Calculated properties

TPSS run on H2 La1 O4 Yb1 in Pm, #6 finished: electron band mass = 0.50 m0
r²SCAN run on ordered In₀.₄Al₀.₆P₀.₈Sb₀.₂ in R3m, #160 (remark: doubtful) finished: electron band mass = 0.36 m0
TM run on ordered ZnW₀.₅Mo₀.₅N₂ in P-6m2, #187 (remark: doubtful: the gap is so narrow that the bands may be inverted) finished: electron band mass = 0.50 m0
LDA run on Be1 Cd1 P4 Si1 Sn1 in I-4, #82 finished: electron band mass = 0.30 m0
TM run on BaPbSrCaTe4 in P2/m finished: electron band mass = 0.39 m0
r2SCAN+SOC run on I2 Rb1 Tl1 in R3m, #160 finished: electron band mass = 0.46 m0
HISS+SOC run on As4 Ga4 In1 N1 in Cm, #8 finished: electron band mass = 0.07 m0
PBEsol run on Br4 Hg1 Pb2 in C2/m, #12 finished: electron band mass = 0.20 m0
PBEsol run on ordered AgCd₀.₅Hg₁.₅AlS₄ in C2, #5 finished: electron band mass = 0.11 m0
r2SCAN+rVV10 run on ordered In₀.₇₅Ga₀.₂₅Se in Cm, #8 finished: electron band mass = 0.12 m0
rVV10 run on Cl2 Ga1 I2 Y1 in P-1, #2 (remark: doubtful) finished: electron band mass = 1.20 m0
PBEsol run on Ca3SbBr3 in Pm-3m finished: electron band mass = 0.37 m0